Computed values

formula & symmetry & case & method & remark & result \\
\hline
YNi2Si2 & I4/mmm, tetragonal & - & r2SCAN + SOC & not checked against measurements & EPC constant λ 0.396; transport electron-phonon coupling constant λtr along a 0.457; transport electron-phonon coupling strength λtr for current along c 0.424; ω_log 21.0 meV \\
Ru(CH2CHCHCH2)(PhEt) adsorbed on Ru(0001) & - & PhEt: ethylbenzene & optB88-vdW//rev-vdW-DF2 & the same calculation in rev-vdW-DF2 missed its lab check on binding energies & adsorption Gibbs free energy ΔG_ads(T, p) at T = 200 °C and p = 10 Pa, harmonic approximation -1.92 eV; adsorption Gibbs free energy ΔG_ads(T, p) at T = 300 °C and p = 10 Pa, harmonic approximation -1.62 eV; adsorption Gibbs free energy ΔG_ads(T, p) at T = 400 °C and p = 10 Pa, harmonic approximation -1.32 eV \\
two-atom system of uncharged Ne and Ir in free space & - & lowest-energy spin-unrestricted solution found & scalar-relativistic r2SCAN & - & net number of unpaired electrons at 0.6 Å 1; net number of unpaired electrons at 0.7 Å 1; net number of unpaired electrons at 0.8 Å 1; net number of unpaired electrons at 1 Å 1; net number of unpaired electrons at 1.1 Å 1; net number of unpaired electrons at 1.2 Å 1 \\
SiH3N(C(CH3)(NCH(CH3)2))(CH(CH3)2) adsorbed on Ni-terminated δ-Ni2Si(100) (axes b < a < c) & - & - & r2SCAN+rVV10//rev-vdW-DF2 & the same calculation in rev-vdW-DF2 missed its lab check & Ead (negative = bound) -3.19 eV; formation energy w.r.t. CH4(g) + NH3(g) + SiH4(g) + H2(g) 4.21 eV \\
solid W(C8H10)(CO)3 (C8H10 has SMILES Cc1cccc(C)c1) & - & molecular crystal, space group P21/m, 2 formula units per primitive cell, hypothetical packing copied from the Cr analogue & r2SCAN+rVV10//rev-vdW-DF2 & the same calculation in rev-vdW-DF2 missed its lab check on differences between like compounds & electronic sublimation energy (no vibrational corrections) 121.2 kJ mol⁻¹; sublimation enthalpy ΔH_sub at 298 K 115.3 kJ mol⁻¹ \\
otherwise H-covered Si(110) & - & band of the scissor of SiH2 bonded to C and Si (one mode per cell) at the reacting site after the step SiH3CH3(g) → SiH2CH3* + H* (at two bonded surface atoms (bare Si and bare Si)), 1.3 nm² cell & rev-vdW-DF2 & the product may have lower forms & harm. freq. 901 cm^-1 \\
ligand substitution [Pb(NH3)(H2O)5]²⁺ + NH3 ⇄ [Pb(NH3)2(H2O)2]²⁺ + 3 H2O in aqueous medium & - & - & ωB97M-V/C-PCM//B3LYP-D4 with no outer waters & the same calculation in ωB97M-V/SMD missed its lab check & binding constant expressed as log10 K at 25 °C 2.0 \\
polar orthorhombic (Pca21) Hf0.5Zr0.5O2 with Y on 12.5% of the cation sites and compensating vacancies on 3.12% of the O sites & - & (111) film at 0% biaxial strain, one quasi-random Hf14Zr14Y4O62 cell & r2SCAN & not checked against measurements & a-axis lattice constant 5.264 Å; lattice constant b 5.099 Å; lattice constant c 5.147 Å \\
aqueous cleavage of the Si-Si bond of SiH(OH)-SiH2 in the ring SiH(OH)(SiH2)4 (a cluster model of amorphous silicon) by HF & - & 1 M etchant, 3 more waters treated explicitly, associative channel & r2SCAN-D4/SMD//B3LYP-D4 & this method missed its lab check & Gibbs free energy of activation ΔG‡ at 25 °C for the greatest climb from the reactants or any previously reached minimum 69.9 kJ mol⁻¹; log₁₀(k_TST/s⁻¹) per bond (25 °C, [etchant] = 1 M) 0.6 \\
wurtzite AlN & - & Mo_Al defect & HSE06 & - & shortest Mo–N bond length, q = +3 1.84 Å; Mo dopant offset from the lattice site at q = +3 0.03 Å; shortest Mo–N bond length, q = +2 1.88 Å; Mo dopant offset from the lattice site at q = +2 0.09 Å; shortest Mo–N bond length, q = +1 1.96 Å; Mo dopant offset from the lattice site at q = +1 0.16 Å \\
elementary step MoOI3* + * → MoOI2* + I* on Mo(110) & - & - & rev-vdW-DF2 & this method missed its lab check; the barrier may be too low, as DFT didn't follow the whole path & Ea from the adsorbed reactant 0.21 eV \\
HF2⁻ attack on a Si(OSiH3)2(OCH3)-OSiH3 cluster representing SiO2 with Si–O bond rupture in aqueous medium & - & 1 M etchant, 3 more waters treated explicitly, associative channel & PBE0-D3(BJ)/SMD//B3LYP-D4 & this method missed its lab check & Gibbs free energy of activation ΔG‡ at 25 °C for the greatest climb from the reactants or any previously reached minimum 69.9 kJ mol⁻¹; log₁₀(k_TST/s⁻¹) per bond (25 °C, [etchant] = 1 M) 0.5 \\